DFT results

- the gas-phase reaction Sc(MeCp)3 → Sc(cyclo[C(CH2)CHCHCHCH])(MeCp) + MeCpH, MeCpH: 1-methylcyclopentadiene: transition-state theory on ωB97M-V//PBE0-D3(BJ) with Lindemann falloff (remark: this method missed its lab check on main-group rates; the saddle lies below the separated products; a bond opens before this saddle, over an unknown barrier) log10 of the upper-bound rate coefficient in s⁻¹ (300 °C, 100 Pa N2 buffer gas) -5.3
- Si0.5Ge0.5(100)-(2×1) with one Cl per dimer atom, etch step (*Si)SiCl3 + HCl(g) → *SiH + SiCl4(g) (HCl breaking the last Si-Si back bond; once the site has reacted with 2 Cl2), 1.22 nm² supercell: RPBE//r2SCAN+rVV10 (remark: not checked against measurements; includes the strain of a crowded layer; one random arrangement of the alloy; other bonds change too) reaction energy at infinite separation of both reactants and products -4.14 eV, reaction energy before product desorption, relative to the separated reactants -3.96 eV, product desorption energy -0.18 eV
- an interstitial O2 molecule in amorphous Ga-Zn oxide (Ga:Zn = 1:5), at a site beside a void where it rests at charge 0 as a triplet O2 molecule, with O bonded to Zn at 2.49 Å, and O bonded to no metal: HISS (remark: a learned potential made the glass; not checked against measurements, and a related check on crystals missed; one site in one model) correlation energy U including structural relaxation 0.06 eV
- BAs (F-43m, #216), 90-degree Shockley partial, Burgers vector 1/6⟨112⟩, line along ⟨110⟩, glide plane (111), core structure: glide set, with the double-period reconstruction, dipole array with cores 17 Å apart: r2SCAN (remark: not checked against measurements) minimum B-As bond length in the As core 2.02 Å, longest B–As bond length in the As dislocation core 2.24 Å, shortest As-As bond length at the As core 2.54 Å, maximum As–As bond length at the As core 2.55 Å